At the DFT (PBEsol) level, Fe₂CoNiGe₈ [#71] shows a formation energy of -0.10 eV per atom.